DFT results

Compound & Symmetry & Method & Result & measured \\
\hline
GeSe (germanium selenide) & Imm2, #44 & r2SCAN with spin–orbit coupling & r2SCAN gap with the coupling 0.64 eV & GeSe (orthorhombic distorted rocksalt, Pnma): band gap = 1.1 eV \\
InLa$_{2}$Sc & P4/mmm, #123 & r2SCAN & permittivity at 633 nm (ε1) -8.4; permittivity at 633 nm (ε2) 19 & - \\